{"compound": "Hf0.5Zr0.5O2 (polar orthorhombic Pca2₁) doped with Co on 3.12% of the cation sublattice and charge-balanced by vacancies on 1.56% of O sites", "system": "fully relaxed, single Zr16Hf15CoO63 SQS", "method": "PBEsol", "remark": "not checked against measurements", "tr(ε_∞)/3": 5.35}
{"compound": "amorphous In2O3", "system": "In atom (bonded to 6 O at 2.08 to 2.46 Å), defect-free, quenched sample 2", "method": "HSE06 on r²SCAN geometries", "remark": "such values missed their lab check, which had only other elements; a learned potential made the glass", "¹¹⁵In quadrupole coupling C_Q (eQV_zz/h) [MHz]": 183}
{"compound": "amorphous 4:2:3 indium-gallium-zinc oxide", "system": "Zn atom (neighbours O at 1.87, 1.93 and 1.96 Å; nearest metal Zn at 2.85 Å; 2.19 Å from the defect) at an O vacancy (charge +1; the missing O was bonded to 1 In, 1 Ga and 2 Zn; nearest metals Ga at 1.9 Å, Zn at 2.2 Å, Zn at 2.2 Å, In at 2.9 Å and Ga at 3.2 Å)", "method": "r2SCAN", "remark": "a learned potential made the glass; this form is never the stable one in HSE06", "local s spin magnetization inside the PAW sphere [electrons]": 0.003, "p-orbital spin population in the atom's PAW sphere [electrons]": 0.015, "d-projected spin population within the atomic PAW sphere [electrons]": 0.016}
{"compound": "aqueous half-reaction [Pd(OH)3(H2O)3]⁺ + 2 H⁺ + 2 e⁻ ⇌ [Pd(OH)(H2O)3]⁺ + 2 H2O", "method": "LC-ωPBE-D3(BJ)/SMD//B3LYP-D4 with no outer waters", "remark": "the same calculation in ωB97M-V/SMD missed its lab check; the method's mean absolute error on like measurements is 0.44 V", "standard reduction potential on the SHE scale [V]": 1.77}
{"compound": "the Σ17 (410)[001] symmetric tilt grain boundary in CsCl-type RhAl", "method": "r²SCAN + Landauer transport", "remark": "this method missed its lab check on pure metals' clean boundaries", "specific resistance (resistance × area) [fΩ m²]": 1.85, "mean probability of electron backscattering at the interface [%]": 45.9, "Landauer conductance divided by cross-sectional area [×10¹⁵ S/m²]": 0.2483}
{"compound": "quartz (SiO2)", "space_group": "P3_221", "system": "Pt at the Si position (Pt_Si), charge 0, spin 1, about C2 symmetry, nucleus: O with 2 Si at 1.60 to 1.61 Å, 3.99 Å from the atom with the most spin, mean of 2 alike", "method": "r²SCAN on HSE06 geometries", "remark": "in a test radical the isotropic part was over 25% off the all-electron value", "¹⁷O hyperfine coupling (A_xx + A_yy + A_zz)/3 [MHz]": -1.69, "electron–nuclear dipolar coupling constant T for ¹⁷O (A∥ = A_iso + 2T) [MHz]": -1.26}
{"compound": "a-MoO3 with 4.1 OH/nm² (Mo native oxide model)", "system": "reaction Ru(tmm)(CO)3 → Ru(tmm)(CO)2* + CO (Ru(tmm)(CO)3 = tricarbonyl(trimethylenemethane)ruthenium) at a full inhibitor layer of acetic acid (bound by AcOH + OH* → C2H3O2* + H2O; 4.1 per nm²), lateral cell area: 1.46 nm²", "method": "optB88-vdW//r²SCAN+rVV10", "remark": "not checked against measurements; a structure isn't fully relaxed; from a constrained structure, not a true saddle; one patch of a glass that a learned potential made; the reference layer relaxed to a lower form", "energy barrier with respect to the adsorbed state [eV]": 1.70}
{"compound": "the gas-phase reaction SiMe3(NiPr2) → SiMe3(NHiPr) + propene", "method": "ωB97M-V//PBE0-D3(BJ)", "remark": "not checked against measurements", "one-step activation enthalpy at 298 K [kJ mol⁻¹]": 279.2, "G_TS − G_reactants at 298 K and 1 bar, single step [kJ mol⁻¹]": 281, "G_TS − G_reactants at 500 K and 1 bar, single step [kJ mol⁻¹]": 281, "G_TS − G_reactants at 700 K and 1 bar, single step [kJ mol⁻¹]": 282}
{"compound": "bare anatase TiO2(001)", "system": "etch step CHF3(g) → CF2 (near the surface, with no covalent bond to it) + F (on 1 Ti) + H (on 1 O) (CHF3 breaking its C-F bond), 1.28 nm² cell", "method": "ωB97M-V//r²SCAN+rVV10", "remark": "not checked against measurements", "energy of adsorption before the reaction step (negative if bound) [eV]": -0.62, "energy change from the separated reactants to the product [eV]": -0.22}
{"compound": "e + Co(SiCl3)(CO)3 → SiCl3 + Co(CO)3+ + 2e (dissociative ionization, gas phase)", "method": "PBE0-D3(BJ)//ωB97X-D3(BJ)", "remark": "not checked against measurements; the double hybrid and the other functionals disagree", "thermochemical threshold at 0 K [eV]": 9.34}
{"compound": "amorphous In-Ga-Zn oxide (In:Ga:Zn = 2:3:1)", "system": "O atom (bonded to 2 In, 1 Ga and 1 Zn; 3.24 Å from the defect) at an O vacancy (charge 0; the missing O was bonded to 2 In and 1 Ga; nearest metals In at 2.2 Å, In at 2.3 Å, Ga at 2.9 Å, In at 3.0 Å and Zn at 3.4 Å)", "method": "r2SCAN", "remark": "not checked against measurements; a learned potential made the glass; it may ionize in a larger cell; with the core hole its sign may differ", "initial-state oxygen 1s core-electron binding energy minus its mean value in the film without defects [eV]": 0.21, "initial-state contribution to the O 1s binding energy shift, referenced to the same atom with no defect present [eV]": -0.32}
{"compound": "an isolated pair of neutral P and Ti atoms", "system": "lowest electronic state found, spin-unrestricted", "method": "scalar-relativistic Hartree-Fock", "remark": "unlike r2SCAN's", "number of unpaired electrons (n_α − n_β) at r = 0.4 Å": 3, "number of unpaired electrons (n_α − n_β) at r = 0.45 Å": 3, "number of unpaired electrons (n_α − n_β) at r = 0.5 Å": 3, "number of unpaired electrons (n_α − n_β) at r = 0.6 Å": 3, "number of unpaired electrons (n_α − n_β) at r = 0.7 Å": 5, "number of unpaired electrons (n_α − n_β) at r = 0.8 Å": 5}
{"compound": "a free-standing (001) film of 8 cation layers cut from polar orthorhombic (Pca21) ZrO2", "system": "polar axis c, with 1 × (F⁻ added on the positive face and O replaced by F on the negative face) per 27 Å² cell", "method": "r²SCAN+rVV10", "remark": "not checked against measurements", "fraction of the bulk polar displacement present at the slab centre, along the bulk polar direction [%]": 109, "magnitude of the cation off-centring relative to the anions, parallel to the surface, at the centre of the film [Å]": 0.005, "mid-film polar displacement δ_z (cations relative to anions, z toward the positive face) [Å]": 0.316}
{"compound": "Ta at the coincidence boundary between Cu (111) and Ru (0001)", "system": "one solute atom per 0.72 nm², with Ru strained -2.7% and -2.7% to fit a 13:12 surface-cell match at 16.1° rotation", "method": "PBEsol", "remark": "the same calculation in r2SCAN missed its lab check; an idealized interface, with no sites tried inside the Ru; the conductor would break within itself first", "ΔW_sep per solute atom (Rice-Wang), solute on the Cu fracture surface, negative for embrittlement [eV]": 0.92}
{"compound": "Cl* on Mo(110) with 14.3 pre-adsorbed Si* per nm²", "system": "simulation cell of 1.12 nm² in the surface plane", "method": "RPBE//rev-vdW-DF2", "remark": "the same calculation in rev-vdW-DF2 missed its lab check on clean surfaces", "E_ads (negative if bound) [eV]": -2.82, "weakening of adsorption relative to the clean surface (positive if weaker) [eV]": 1.01}
{"compound": "cyclo[C(C(C)(CH3))CHCHC(CH3)CHCH]* → cyclo[C(C(C)(CH3))CHCHC(CH2)CHCH]* + H* on Ru(0001)", "method": "harmonic transition-state theory on RPBE//rev-vdW-DF2", "decadic logarithm of the forward rate coefficient in s⁻¹ at 200 °C": 6.5, "decadic logarithm of the forward rate coefficient in s⁻¹ at 300 °C": 7.5, "decadic logarithm of the forward rate coefficient in s⁻¹ at 400 °C": 8.3, "log10(k_rev/s⁻¹) at 300 °C, per site at unit coverages": 5.9}
{"compound": "amorphous In-Ga-O with In:Ga = 1:5", "system": "Ga atom (with a share of the trapped electrons; neighbours O at 1.91, 1.92 and 1.96 Å; nearest metal Ga at 2.57 Å; 1.44 Å from the defect) at an O vacancy (charge 0; the missing O was bonded to 3 Ga; nearest metals Ga at 1.4 Å, Ga at 1.5 Å, Ga at 2.3 Å, Ga at 2.7 Å and Ga at 3.4 Å)", "method": "HSE06 ΔSCF on r²SCAN geometries", "remark": "not checked against measurements; a learned potential made the glass; includes a lasting rearrangement of the glass", "ΔE_B(Ga 2p) with respect to the pristine-film Ga average [eV]": 0.04}
{"compound": "a free-standing (110) film of 8 cation layers cut from polar orthorhombic (Pca21) Hf0.5Zr0.5O2", "system": "polar axis c, Hf and Zr in alternate planes, with 5 H2O taken up on each face per 37 Å² cell", "method": "r²SCAN+rVV10", "remark": "not checked against measurements", "fraction of the bulk polar displacement present at the slab centre, along the bulk polar direction [%]": 94, "magnitude of the cation off-centring relative to the anions, parallel to the surface, at the centre of the film [Å]": 0.272, "out-of-plane polar displacement of cations relative to anions at the film centre (magnitude) [Å]": 0.000}
{"compound": "the gas-phase dissociative electron attachment e⁻ + Hf(GeH3)Cl3 → Hf(GeH3)Cl2⁻ + Cl", "method": "B2GP-PLYP-D3(BJ)//ωB97X-D3(BJ)", "remark": "not checked against measurements; a ground state's spin is unsure", "thermochemical threshold at 0 K [eV]": 4.12}
{"compound": "monoclinic HfO2", "space_group": "P2_1/c", "system": "N at the O position (N_O), defect of charge -1 on a 3-coordinated O site, orientation average, excluding phonon scattering by free carriers", "method": "PBEsol (partly with r²SCAN force constants) + T-matrix and Boltzmann transport", "remark": "the same calculation in r2SCAN missed its lab check on dopants that give free carriers; the defect's scattering is probably a little low; the host's anharmonic force constants fit less well than usual", "k_L (300 K, defect conc. 1e17 cm⁻³) [W/mK]": 13.1, "κ_lat(300 K) at a defect concentration of 1×10¹⁸ cm⁻³ [W/mK]": 13.1, "κ_lat(300 K) at a defect concentration of 1×10¹⁹ cm⁻³ [W/mK]": 13.1, "lattice thermal conductivity at 300 K for a defect concentration of 1 × 10²⁰ cm⁻³ [W/mK]": 12.8, "lattice thermal conductivity (LTC) with 1 × 10^21 defects/cm^3 at T = 300 K [W/mK]": 10.6}
{"compound": "dissociation of adsorbed CHCHCHCHCH into adsorbed CHCHCHCH and CH on Si-terminated hexagonal MoSi2(10-11)", "method": "harmonic transition-state theory on RPBE//rev-vdW-DF2", "decadic logarithm of the forward rate coefficient in s⁻¹ at 200 °C": 1.2, "decadic logarithm of the forward rate coefficient in s⁻¹ at 300 °C": 3.2, "decadic logarithm of the forward rate coefficient in s⁻¹ at 400 °C": 4.6, "log10(k_rev/s⁻¹) at 300 °C, per site at unit coverages": 4.5}
{"compound": "(Lu, Ta):HfO2, antipolar orthorhombic Pbca, Lu/(all cations) = 12.5%, Ta/(all cations) = 12.5%", "system": "fully relaxed, single Hf24Lu4Ta4O64 SQS", "method": "r²SCAN+rVV10", "remark": "not checked against measurements", "ΔE vs. Pca2_1 [meV per formula unit]": -18.4}
{"compound": "clean (110) surface of RuAl", "system": "Cl atom (bonded to Al and 2 Ru of the surface) of adsorbed atomic Cl, θ = 1.00 nm⁻²", "method": "r²SCAN on r²SCAN+rVV10 geometries", "ground-state Bader charge of Cl [e]": -0.64, "Q_Bader of Cl (final state, incl. core-hole charge) [e]": -0.12, "adsorbate's uptake of Bader electrons in response to core ionisation (overstates the charge transfer)": 0.48}
{"compound": "wurtzite-structure AlN containing 16.7 at.% calcium and 16.7 at.% titanium relative to total cations", "system": "(0001) film, 0% epitaxial strain, one Al32Ca8Ti8N48 SQS supercell", "method": "PBEsol", "remark": "not checked against measurements", "unit-cell parameter a [Å]": 3.255, "c-axis length [Å]": 5.090}
{"compound": "AlN", "space_group": "P63mc", "system": "ordered alloy with Ga on 1 of 2 Al sites, wurtzite structure, neutral AlGaN2 cell of symmetry P3m1, Ga fills whole (0001) planes, in tension along [0001], other stresses relaxed", "method": "PBEsol", "tensile stress (true) at 1% extension [GPa]": 3.43, "tensile stress (true) at 2.5% extension [GPa]": 8.61, "tensile stress (true) at 5% extension [GPa]": 17.1, "tensile stress (true) at 7.5% extension [GPa]": 24.7, "tensile stress (true) at 10% extension [GPa]": 31.2, "tensile stress (true) at 12.5% extension [GPa]": 35.7}
{"compound": "NH2CH2CH2NH2/NiAl(110) with mixed Al/Ni termination", "method": "rev-vdW-DF2", "change in zero-point vibrational energy (ZPVE) upon adsorption [eV]": 0.1, "net Bader charge of the adsorbate [e]": -0.15, "adsorption-induced work function shift Δφ for a surface area of 0.94 nm² per adsorbate [eV]": -1.86, "highest harmonic wavenumber of the adsorbate [cm^-1]": 3339}
{"compound": "monoclinic Ga2O3", "system": "F interstitial (F_i), q = -1, without phonon-carrier scattering, orientational average", "method": "PBEsol (partly with r²SCAN force constants) + T-matrix and Boltzmann transport", "remark": "the same calculation in r2SCAN missed its lab check on dopants that give free carriers; the defect's scattering is probably a little low", "n_defect for a 10% reduction in κ_L at 300 K [per cm³]": 6.9e+19}
{"compound": "the gas-phase dissociative ionization e⁻ + IrF3(NH2) → IrF3⁺ + NH2 + 2 e⁻", "method": "PBE0-D3(BJ)//ωB97X-D3(BJ)", "remark": "not checked against measurements; includes a large, rough spin-orbit shift; a ground state's spin is unsure", "thermochemical threshold at 0 K [eV]": 13.93}
{"compound": "isolated system of one neutral helium atom and one neutral tellurium atom", "system": "lowest-lying state found, central collision (b = 0), energy in the centre-of-mass frame", "method": "scalar-relativistic CCSD(T)", "remark": "not checked against measurements", "minimum internuclear distance at a collision energy of 1 eV [Å]": 2.070, "minimum internuclear distance at a collision energy of 3 eV [Å]": 1.495, "minimum internuclear distance at a collision energy of 10 eV [Å]": 1.177, "minimum internuclear distance at a collision energy of 30 eV [Å]": 0.938, "minimum internuclear distance at a collision energy of 100 eV [Å]": 0.685, "minimum internuclear distance at a collision energy of 300 eV [Å]": 0.4651}
{"compound": "gas-phase dissociation TaCl5(SMe2) → TaCl5 + Me2S", "method": "PBE0-D3(BJ)//ωB97X-D3(BJ)", "remark": "not checked against measurements", "bond dissociation energy D_0 [eV]": 0.98}
{"compound": "C at the Rh(111)/TaN(0001) coincidence interface with Ta-terminated WC-type TaN", "system": "most stable interstitial configuration, interfacial area of 1.00 nm² per solute, 16:13 surface-cell matching, rotated 13.9°, strains of 1.5% and 1.5% applied to TaN", "method": "r2SCAN", "remark": "not checked against measurements; an idealized interface, with no sites tried inside the TaN", "energy of the segregated solute minus that of the solute on an interstitial site in bulk Rh [eV]": -0.78}
{"compound": "bilayer of H-WSTe (Te-W-S from the bottom) on MoSe2 in AbA BcB stacking", "system": "stacking order: bottom → top, anions: uppercase, in-plane lattices: strained to match", "method": "r²SCAN+rVV10", "remark": "not checked against measurements", "Γ-point valence band edge referenced to the upper vacuum level [eV]": -5.952, "VBM weight on layer 1 from the bottom [%]": 2, "VBM weight on layer 2 from the bottom [%]": 98, "E_CBM(K) − E_vac (top side) [eV]": -5.466, "fraction of the CBM state localized on layer 1 from the bottom [%]": 100, "fraction of the CBM state localized on layer 2 from the bottom [%]": 0.00}